Computed values

Q: What does PET-OMat-S (machine-learned potential) give for a nanosheet of Al1 Ga4 In7 Se10 Te2?
A: The enthalpy of mixing from the two-dimensional end members In4Ga2TeSe5 and Al4Ga2TeSe5 of the same structure type is -0.492 meV per atom.